DFT results

amorphous HfO₂ surface bearing 6.7 OH groups per nm², reaction O-H* + Hf(OtBu)4 → O-Hf(OtBu)3* + tBuOH (Hf(OtBu)4 = tetrakis(tert-butoxo)hafnium) at a full inhibitor layer of acetylacetone (enol) (bound by Hacac + OH* → C5H7O2* + H2O; 3.3 per nm²), less one molecule per cell,, A = 1.19 nm², P = 10 Pa / transition-state theory on optB88-vdW//r2SCAN+rVV10 (remark: not checked against measurements; a surface atom is drawn up, over an unknown barrier; an unconfirmed saddle; one patch of a glass that a learned potential made; with estimated vibrations) / log10 of the reverse rate constant in s⁻¹ at 250 °C 9.8 / log10 of the reaction probability per surface collision at 250 °C -17.6
clean Cu(111) surface, reaction CHO2* + H2O → HCOOH + OH* at a full inhibitor layer of HCOOH (bound by HCOOH → CHO2* + ½ H2; 6.7 per nm²), A = 1.48 nm², P = 10 Pa / transition-state theory on rev-vdW-DF2//r2SCAN+rVV10 (remark: r2SCAN+rVV10 missed its lab check on layers' densities and losses) / log10 of the reverse rate constant in s⁻¹ at 250 °C 13.0 / log10 of the reaction probability per surface collision at 250 °C -2.1
clean Ru(0001) surface, reaction Mo(PhEt)2 → C16H19Mo* + H* (by C-H scission; Mo(PhEt)2 = bis(ethylbenzene)molybdenum), A = 1.01 nm², P = 10 Pa / transition-state theory on rev-vdW-DF2//r2SCAN+rVV10 (remark: this method missed its lab check on sticking probabilities; crowded by its periodic images) / log10 of the reverse rate constant in s⁻¹ at 250 °C 7.0
bare (100) face of TiN, reaction [C4H9S]* + Ru(dmbd)(CO)3 → [C4H9S]Ru(dmbd)(CO)2* + CO (Ru(dmbd)(CO)3 = tricarbonyl(2,3-dimethylbutadiene)ruthenium) at a full inhibitor layer of butanethiol (bound by BuSH → C4H9S* + ½ H2; 5.6 per nm²), less one molecule per cell,, A = 1.78 nm², P = 10 Pa / transition-state theory on optB88-vdW//r2SCAN+rVV10 (remark: not checked against measurements; a spectator ligand has slipped on or left its metal; from a constrained structure, not a true saddle; the reference layer relaxed to a lower form; with estimated vibrations) / log10 of the reverse rate constant in s⁻¹ at 250 °C 9.3